First-principles data

Crystal; Symmetry; Case; Functional; Result
Ag2CdSiTe4; I-42m; temperature: 300; Boltzmann equation in r²SCAN+rVV10; "average lattice thermal conductivity at room temperature (r2SCAN+rVV10) 0.76 W/(m·K); minimum over directions of the lattice thermal conductivity κ_l at room temperature from r2SCAN Boltzmann transport 0.61 W/(m·K); max-to-min anisotropy ratio of the phonon thermal conductivity at room temperature from r²SCAN BTE calculations 1.37; average phonon linewidth-to-frequency ratio at room temperature from the Boltzmann transport equation with r2SCAN 5.37 %; r2SCAN BTE coherent share of κ_lat at room temperature 13.42 %"
IrPtP4 (001); Pbca; -; r2SCAN; γ_surf 1.67 J/m^2
YGa2; P6/mmm; -; r2SCAN; "density 6.07 g/cm3; E_compound − E_competing phases -61 meV/atom; E_coh 4.04 eV per atom; DOS(E_F) 0.36 per eV per atom"
Tm5Lu3O12; R-3; -; r2SCAN; "density 9.29 g/cm3; E_compound − E_competing phases 0 meV/atom"
CuBe2BS4; Pmn21; -; PBEsol; "shear modulus 67 GPa; Young's modulus of elasticity 166 GPa"
arsenic trisulfide; Pnma; temperature: 600, bands: hse06, doping: 21; Boltzmann transport with scattering in proportion to the density of states (r²SCAN's bands fitted to HSE06's, with spin-orbit coupling); "Seebeck coefficient α with DOS-proportional scattering at an n-type doping level of 10²¹ cm⁻³ and 600 K -29 μV K⁻¹; p-type Seebeck coefficient S (p = 10²¹ cm⁻³, T = 600 K, τ⁻¹ ∝ DOS) 178 μV K⁻¹"
La3Cu3Bi2Sb2; I213; -; HSE06; calculated minimum direct band gap 0.59 eV
Sc4ZrP5; P63/mmc; -; linear response in PBEsol; λ_e-ph 0.47